polar orthorhombic (Pca21) Hf0.5Zr0.5O2 with Mg on 6.25% of the cation sites and compensating vacancies on 3.12% of the O sites, stress-free, one quasi-random Hf15Zr15Mg2O62 cell, uniform polarization reversal with oxygen crossing the cation planes, through Pbcm; PBEsol (remark: the same calculation in r2SCAN+rVV10 missed its lab check; real films switch at far lower fields); intrinsic coercive field for forward switching, from the steepest slope of the energy path 20.5 MV/cm; intrinsic Ec from the steepest slope of the path (backward) 14.9 MV/cm
polar orthorhombic (Pca21) Hf0.5Zr0.5O2 with W on 12.5% of the cation sites and compensating vacancies on 6.25% of the cation sites, stress-free, one quasi-random Zr14Hf12W4O64 cell, uniform polarization reversal with the polar and spacer layers swapping roles; LDA (remark: the same calculation in r2SCAN+rVV10 missed its lab check; the polar phase is strongly distorted; real films switch at far lower fields); intrinsic coercive field for forward switching, from the steepest slope of the energy path 9.4 MV/cm; intrinsic Ec from the steepest slope of the path (backward) 7.2 MV/cm
vacancy-compensated Sr-doped Pca2₁ HfO2, Sr on 3.12% of cation sites and vacancies on 1.56% of O sites, (111) film, -1% biaxial strain, Hf31SrO63 SQS cell, homogeneous polarization switching via Pbcm with O crossing the cation planes; LDA (remark: the same calculation in r2SCAN+rVV10 missed its lab check; real films switch at far lower fields); intrinsic coercive field for forward switching, from the steepest slope of the energy path 20.0 MV/cm; intrinsic Ec from the steepest slope of the path (backward) 21.4 MV/cm
wurtzite-structure GaN containing 12.5 at.% zinc and 12.5 at.% zirconium relative to total cations, zero external stress, single Ga36Zn6Zr6N48 SQS cell, concerted ferroelectric switching via layered hexagonal geometry; r²SCAN (remark: the same calculation in r2SCAN+rVV10 missed its lab check; real films switch at far lower fields); intrinsic coercive field for forward switching, from the steepest slope of the energy path 25.5 MV/cm; intrinsic Ec from the steepest slope of the path (backward) 26.7 MV/cm
Pca2₁ ZrO2 with Gd on 3.12% and Ta on 3.12% of the cation sites, stress-free, one Zr30GdTaO64 SQS, homogeneous ferroelectric reversal, oxygen shifting across the cation planes via the Pbcm phase; LDA (remark: the same calculation in r2SCAN+rVV10 missed its lab check; real films switch at far lower fields); intrinsic coercive field for forward switching, from the steepest slope of the energy path 14.5 MV/cm; intrinsic Ec from the steepest slope of the path (backward) 14.9 MV/cm
vacancy-compensated La-doped Pca2₁ Hf0.5Zr0.5O2, La on 6.25% of cation sites and vacancies on 1.56% of O sites, (001) layer under equibiaxial strain of 0%, one Hf15Zr15La2O63 special quasi-random cell, domain-wall-free polarization reversal through the tetragonal phase; r2SCAN+rVV10 (remark: this method missed its lab check; the tetragonal structure is distorted; real films switch at far lower fields); intrinsic coercive field for forward switching, from the steepest slope of the energy path 10.5 MV/cm; intrinsic Ec from the steepest slope of the path (backward) 6.4 MV/cm
vacancy-compensated Be-doped Pca2₁ ZrO2, Be on 3.12% of cation sites and vacancies on 1.56% of O sites, stress-free, one Zr31BeO63 SQS, homogeneous ferroelectric reversal, oxygen shifting across the cation planes via the Pbcm phase; r2SCAN+rVV10 (remark: this method missed its lab check; real films switch at far lower fields); intrinsic coercive field for forward switching, from the steepest slope of the energy path 20.6 MV/cm; intrinsic Ec from the steepest slope of the path (backward) 12.7 MV/cm
wurtzite Al0.83Sc0.17N with compensating vacancies on 2.08% of the cation sites and compensating vacancies on 2.08% of the N sites, stress-free, one quasi-random Al39Sc8N47 cell, uniform polarization reversal through the layered hexagonal structure; PBEsol (remark: the same calculation in r2SCAN+rVV10 missed its lab check; real films switch at far lower fields); intrinsic coercive field for forward switching, from the steepest slope of the energy path 12.4 MV/cm; intrinsic Ec from the steepest slope of the path (backward) 14.5 MV/cm
wurtzite GaN with Be on 8.33% of the cation sites and O on 8.33% of the anion sites, zero external stress, single Ga44Be4N44O4 SQS cell, concerted ferroelectric switching via layered hexagonal geometry; LDA (remark: the same calculation in r2SCAN+rVV10 missed its lab check; real films switch at far lower fields); intrinsic coercive field for forward switching, from the steepest slope of the energy path 36.1 MV/cm; intrinsic Ec from the steepest slope of the path (backward) 36.5 MV/cm
polar orthorhombic (Pca21) HfO2 with Pb on 6.25% of the cation sites and compensating vacancies on 3.12% of the O sites, stress-free, one quasi-random Hf30Pb2O62 cell, uniform polarization reversal with oxygen crossing the cation planes, through Pbcm; PBEsol (remark: the same calculation in r2SCAN+rVV10 missed its lab check; real films switch at far lower fields); intrinsic coercive field for forward switching, from the steepest slope of the energy path 17.9 MV/cm; intrinsic Ec from the steepest slope of the path (backward) 18.2 MV/cm
vacancy-compensated Sc-doped Pca2₁ ZrO2, Sc on 6.25% of cation sites and vacancies on 1.56% of O sites, (001) layer under equibiaxial strain of +1%, one Zr30Sc2O63 special quasi-random cell, domain-wall-free polarization reversal through the tetragonal phase; r2SCAN+rVV10 (remark: this method missed its lab check; real films switch at far lower fields); intrinsic coercive field for forward switching, from the steepest slope of the energy path 8.4 MV/cm; intrinsic Ec from the steepest slope of the path (backward) 7.7 MV/cm
Pca2₁ Hf0.5Zr0.5O2 with In on 6.25% and Ta on 6.25% of the cation sites, fully relaxed, one Hf14Zr14In2Ta2O64 SQS, uniform switching through the tetragonal P4_2/nmc structure; LDA (remark: the same calculation in r2SCAN+rVV10 missed its lab check; real films switch at far lower fields); intrinsic coercive field for forward switching, from the steepest slope of the energy path 14.0 MV/cm; intrinsic Ec from the steepest slope of the path (backward) 14.9 MV/cm
polar orthorhombic (Pca21) Hf0.5Zr0.5O2, (111) film at -1% biaxial strain, one quasi-random Hf16Zr16O64 cell, uniform polarization reversal through the tetragonal structure; r2SCAN+rVV10 (remark: this method missed its lab check; real films switch at far lower fields); intrinsic coercive field for forward switching, from the steepest slope of the energy path 14.1 MV/cm; intrinsic Ec from the steepest slope of the path (backward) 14.7 MV/cm
polar orthorhombic (Pca21) HfO2 with Ce on 12.5% of the cation sites, with the dopants filling adjacent cation planes in turn, normal to the polar phase's c axis, stress-free, Hf28Ce4O64 cell, uniform polarization reversal with the polar and spacer layers swapping roles; PBEsol (remark: the same calculation in r2SCAN+rVV10 missed its lab check; another path to the same state is lower; real films switch at far lower fields); intrinsic coercive field for forward switching, from the steepest slope of the energy path 13.8 MV/cm; intrinsic Ec from the steepest slope of the path (backward) 13.8 MV/cm
wurtzite-type ZnO with beryllium substituted on 25% of the cation sites, zero external stress, single Zn36Be12O48 SQS cell, concerted ferroelectric switching via layered hexagonal geometry; LDA (remark: the same calculation in r2SCAN+rVV10 missed its lab check; real films switch at far lower fields); intrinsic coercive field for forward switching, from the steepest slope of the energy path 27.1 MV/cm; intrinsic Ec from the steepest slope of the path (backward) 27.0 MV/cm
polar orthorhombic (Pca21) ZrO2 with Y on 6.25% of the cation sites and compensating vacancies on 1.56% of the O sites, (111) film at +2% biaxial strain, one quasi-random Zr30Y2O63 cell, uniform polarization reversal with oxygen crossing the cation planes, through Pbcm; PBEsol (remark: the same calculation in r2SCAN+rVV10 missed its lab check; real films switch at far lower fields); intrinsic coercive field for forward switching, from the steepest slope of the energy path 17.0 MV/cm; intrinsic Ec from the steepest slope of the path (backward) 15.7 MV/cm